First-principles data

When a Si dangling bond (backed by three Si) (charge +1; 0.9 Å into the Si from the Si/SiO2 interface at the channel's lower face; nearest its centre are Si at 0.0 Å, Si at 2.3 Å and Si at 2.3 Å) in a stack of La-incorporated HfO₂/SiO₂ on Si(001) is calculated with PBEsol on HSE06 geometries (remark: atoms' shifts narrowly missed their lab check; one small model of the interface), the initial-state Si 2p binding-energy shift caused by the defect (one atom 3.2 Å from the defect's centre) is 0.39 eV, the initial-state Si 2p binding-energy shift caused by the defect (one atom 3.5 Å from the defect's centre) is 0.32 eV, the initial-state O 1s binding-energy shift caused by the defect (one atom 3.5 Å from the defect's centre) is 0.34 eV, the initial-state Si 2p binding-energy shift caused by the defect (one atom 3.7 Å from the defect's centre) is 0.28 eV, the initial-state Si 2p binding-energy shift caused by the defect (one atom 3.8 Å from the defect's centre, the lower in value of 2 sorts there) is 0.26 eV and the initial-state Si 2p binding-energy shift caused by the defect (one atom 3.8 Å from the defect's centre, the higher in value of 2 sorts there) is 0.35 eV.
When a regular Si-Si bond with added H (charge -1; 1.6 Å into the Si from the interface; nearest its centre are Si at 1.0 Å, H at 1.2 Å and Si at 1.6 Å) in a stack of model 2 of the SiO₂/Si(001) interface is calculated with PBEsol on HSE06 geometries (remark: atoms' shifts narrowly missed their lab check; one small model of the interface), the initial-state Si 2p binding-energy shift caused by the defect (one atom 5.5 Å from the defect's centre) is -0.37 eV.